First-principles data

bare (-111) surface of monoclinic ZrO2, reaction SiH2Cl2 → SiH2Cl* + Cl* (dissociative adsorption), 1.33 nm² supercell / r2SCAN+rVV10 / vacuum-referenced highest occupied level of the unreacted slab -6.88 eV / E_LUMO of the slab vs. vacuum (before the step) -2.72 eV / Δμz (outward), adsorbed-product state minus pre-step surface -0.26 e Å
low-cristobalite SiO2(101) surface with 4.9 Cl per 100 Å², etch step (*O)3SiCl + HF(g) + H2O(g) → (*O)2SiClF + *OH + H2O(g) (HF breaking the Si-O back bond, with H2O as the proton's relay), 1.63 nm² surface cell / r2SCAN+rVV10 / vacuum-aligned HOMO level of the starting slab -8.57 eV / energy of the lowest unoccupied state of the initial slab, referenced to vacuum -1.77 eV / Δμz per cell (TS − initial surface, z pointing out of the surface) 0.14 e Å
(0001) face of beta-Si3N4 carrying 6.0 NH2 and 6.0 NH groups per square nanometer, etch step (*N)2(*NH)Si(SH) + HF(g) + H2O(g) → (*N)2SiF(SH) + *NH2 + H2O(g) (HF breaking the Si-N back bond (to *NH), with H2O as the proton's relay), 1.50 nm² surface cell / r2SCAN+rVV10 / vacuum-aligned HOMO level of the starting slab -4.55 eV / energy of the lowest unoccupied state of the initial slab, referenced to vacuum -0.64 eV
Si(110), with one H on each top Si atom, etch step Br2(g) → Br (on a further Si) + Br (on the site's own Si), with the surface's Si-Si parted, and Si-H formed (the first reaction of Br2 near the Si-H end group's bond of (*Si)(*SiH)2SiH), 1.25 nm² cell / r2SCAN+rVV10 (remark: its k-points omit Γ, so the gap may be too wide) / vacuum-aligned HOMO level of the starting slab -5.31 eV / energy of the lowest unoccupied state of the initial slab, referenced to vacuum -3.23 eV
hydrogen-passivated Si0.5Ge0.5(100)-2×1 surface with a single H bonded to every dimer atom, etch step (*Si)GeF3 + HF(g) → *SiH + GeF4(g) (HF breaking the last Ge-Si back bond; once the site has reacted with 2 HF), Ge site with initial Ge-F bond lengths of 1.73, 1.75 and 1.75 Å and Ge-Si of 2.39 Å, cleavage of the 2.39 Å bond, 1.22 nm² surface cell / r2SCAN+rVV10 (remark: its k-points omit Γ, so the gap may be too wide; one random arrangement of the alloy) / vacuum-aligned HOMO level of the starting slab -5.65 eV / energy of the lowest unoccupied state of the initial slab, referenced to vacuum -3.84 eV
Ge(111) with a monolayer of H (one on each outermost Ge atom), etch step (*Ge)3Ge(CH3) + H2O(g) → (*Ge)2Ge(CH3)(OH) + *GeH (H2O breaking the Ge-Ge back bond), 1.25 nm² surface cell / r2SCAN+rVV10 (remark: its k-points omit Γ, so the gap may be too wide) / vacuum-aligned HOMO level of the starting slab -4.56 eV / energy of the lowest unoccupied state of the initial slab, referenced to vacuum -3.07 eV
bare (-111) surface of monoclinic HfO2, reaction AlMe2(OiPr) → AlMe(OiPr)* + Me* (dissociative adsorption), 1.31 nm² supercell / r2SCAN+rVV10 / vacuum-referenced highest occupied level of the unreacted slab -6.86 eV / E_LUMO of the slab vs. vacuum (before the step) -2.34 eV / change in the supercell dipole moment along the outward surface normal from the pre-reaction surface to the TS 0.15 e Å
bare GaN(10-10), reaction AlMe3 → AlMe2* + Me* (dissociative adsorption), 0.99 nm² supercell / r2SCAN+rVV10 / vacuum-referenced highest occupied level of the unreacted slab -5.87 eV / E_LUMO of the slab vs. vacuum (before the step) -3.95 eV / Δμz (outward), adsorbed-product state minus pre-step surface 0.07 e Å
bare In0.5Ga0.5As(110), etch step *AsH + HCl(g) → Cl (on 1 In) + *AsH-H (HCl splitting its H-Cl bond; once the site has reacted with 1 HCl), 1.46 nm² cell / r2SCAN+rVV10 (remark: its k-points omit Γ, so the gap may be too wide; the alloy is an ordered stand-in) / vacuum-aligned HOMO level of the starting slab -5.68 eV / energy of the lowest unoccupied state of the initial slab, referenced to vacuum -4.03 eV
dimer-reconstructed diamond(100)-(2×1) capped with one H per dimer atom, etch step (*C)2(*CH)CH + HCl(g) → (*C)(*CH)CHCl + *CH (HCl breaking the C-C back bond), 1.01 nm² surface cell / r2SCAN+rVV10 (remark: its k-points omit Γ, so the gap may be too wide) / vacuum-aligned HOMO level of the starting slab -4.66 eV / energy of the lowest unoccupied state of the initial slab, referenced to vacuum -0.30 eV
hydroxylated wurtzite ZnO(0001), with 5.6 bridging OH per nm², reaction O-H* + O-ZnMe* → (O)2Zn* + CH4 (later ligand exchange; following O-H* + ZnMe2 → O-ZnMe* + CH4; the grafted Zn is bonded to one O and one OH of the surface), 1.08 nm² cell / r2SCAN+rVV10 (remark: may be largely strain; the polar slab has an unscreened field) / vacuum-aligned highest occupied eigenvalue of the slab in the final state without any gas-phase product -5.01 eV / slab ε_LUMO referenced to the vacuum level (after the step, any evolved gas removed) -3.56 eV / outward dipole moment change Δμ per cell after the reaction step, relative to the surface before it, excluding any gas-phase product 0.04 e Å
4H-SiC(0001), with one H on each top Si atom, etch step (*C)SiH3 + *Si-H → *C-*Si + SiH4(g), where the two that stay were already bonded before the step (SiH4 leaving, with a neighbour's H; once the site has reacted with 2 H2), 0.98 nm² cell / r2SCAN+rVV10 (remark: on the hexagonally stacked one of this polytype's two terraces) / vacuum-aligned HOMO level of the starting slab -6.03 eV / energy of the lowest unoccupied state of the initial slab, referenced to vacuum -3.22 eV / Δμz per cell (TS − initial surface, z pointing out of the surface) 0.21 e Å